DFT results

Formula  Space group  Case  Method  Remark  Result
α-cristobalite SiO$_2$(101) surface with 4.9 single silanol groups per nm²  -  O atom (in C2H6ClO3Si; bonded to 2 O) of the adsorbed product of the step O-SiMe2Cl* + O3 → O-SiMeCl(OOOMe)* (earlier: SiMe2Cl2 binds at O-H and loses Cl as HCl), coverage = 0.61/nm2  PBEsol ΔSCF on r²SCAN+rVV10 geometries  not checked against measurements; the product may have lower forms; less sure, as electrons probably drifted into a level that the hole pulls down  core-level O 1s binding-energy shift relative to O bonded to 2 O in gaseous O$_3$ -6.33 eV
amorphous Al2O3 between TaN(001) electrodes with 4.8 more O per nm²  -  O atom (bonded to 1 Si at 1.72 Å and 2 Al at 1.84 Å; bonded to the added Si; 3.9 Å into the amorphous Al2O3 from the electrode's outer plane) at Si on Al's site (2.9 Å into the amorphous Al2O3 from the electrode's outer plane) in a stack  r²SCAN ΔSCF  atoms' shifts narrowly missed their lab check; one small model of the interface; the stack has a lower, rebuilt form  O 1s core-level shift (CLS) referenced to the same atom in the defect-free cell 0.91 eV
hydroxylated (0001) slab of hexagonal La$_2$O$_3$ (OH coverage: 10.0 nm⁻²)  -  O atom (in C6H17HfN2O; bonded to H and Hf, and to La of the surface; accepting an H bond from O) of the adsorbed product of the step O-Hf(NEtMe)3* + H2O → O-Hf(NEtMe)2(OH)* + HNEtMe (earlier: Hf(NEtMe)4 binds at O-H and loses NEtMe as HNEtMe), coverage = 0.83/nm2  PBEsol ΔSCF on r²SCAN+rVV10 geometries  its lab check passed, but had no case like this; one of several forms of this termination; the surface is metastable, as it has a lower form; the substrate's O line converged slowly; the product may have lower forms; a little less sure, as it converged slowly  binding energy offset of the oxygen 1s photoemission peak from the substrate's own peak 2.54 eV
amorphous HfO$_2$ film on amorphous SiO$_2$  -  added O atom (bonded to 1 Si at 1.62 Å and 2 Hf at 2.14 to 2.30 Å; 0.3 Å into the amorphous SiO2 from the interface) at interstitial O (charge -2; 0.3 Å into the amorphous SiO2 from the interface) in a stack  PBEsol ΔSCF on HSE06 geometries  atoms' shifts narrowly missed their lab check; one small model of the interface; includes a wider rearrangement of the stack; atoms move off their sites; includes this model's interface dipole  O 1s core-level shift with respect to the mean binding energy in the interior of a-HfO$_2$ without the defect 0.51 eV; O 1s initial-state shift with respect to the average binding energy in the interior of the amorphous HfO$_2$ without the defect -0.21 eV; final-state relaxation component of the oxygen 1s photoemission shift from the average line inside the amorphous HfO$_2$ before the defect is introduced 0.72 eV
beta-Ga2O3  C2/m  Be on Ga's site next to In on Ga's site, charge -1, on the Ga site with 4 O at 1.84 to 1.87 Å and the Ga site with 6 O at 1.94 to 2.07 Å, atom: O with 1 Be at 1.65 Å, 1 Ga at 1.91 Å and 1 In at 2.08 Å, 1.7 Å from the defect  HSE06 ΔSCF on r²SCAN geometries  such values missed their lab check  oxygen 1s core-electron binding energy minus its value at the same site in the defect-free lattice -1.15 eV; O 1s XPS chemical shift vs. the mean of all oxygen sites in the defect-free crystal -1.38 eV
SiO2 on GaN(1-100)  -  O atom (bonded to 1 Si at 1.60 Å and 1 Ga at 1.84 Å with an angle of 130°; 5.0 Å from the defect's centre; 0.9 Å into the amorphous SiO2 from the interface) at an N vacancy (charge +1; 3.4 Å into the GaN from the interface) in a stack  PBEsol ΔSCF on HSE06 geometries  atoms' shifts narrowly missed their lab check; one small model of the interface  O 1s core-level shift with respect to the mean binding energy in the interior of a-SiO$_2$ without the defect -0.72 eV; O 1s initial-state shift with respect to the average binding energy in the interior of the amorphous SiO$_2$ without the defect 0.51 eV; final-state relaxation component of the oxygen 1s photoemission shift from the average line inside the amorphous SiO$_2$ before the defect is introduced -1.23 eV
monoclinic HfO2  P21/c  Mg on Hf's site next to interstitial Cu, charge -3, atom: O with 1 Cu at 2.01 Å, 2 Hf at 2.07 to 2.09 Å, 1 Mg at 2.09 Å and 1 O at 2.54 Å, 2.0 Å from the defect  PBEsol ΔSCF on r²SCAN geometries  such values missed their lab check  oxygen 1s core-electron binding energy minus its value at the same site in the defect-free lattice -1.15 eV; O 1s XPS chemical shift vs. the mean of all oxygen sites in the defect-free crystal -1.39 eV
HfO$_2$ film on the Si(001) substrate  -  O atom (bonded to 3 Hf at 2.10 to 2.20 Å; 2.5 Å from the defect's centre; 2.4 Å into the amorphous HfO2 from the interface) at a Si dangling bond (backed by three Si) with added OH (charge 0; 0.5 Å into the amorphous HfO2 from the interface) in a stack  r²SCAN ΔSCF on HSE06 geometries  atoms' shifts narrowly missed their lab check; one small model of the interface  O 1s core-level shift with respect to the mean binding energy in the interior of a-HfO$_2$ without the defect 0.25 eV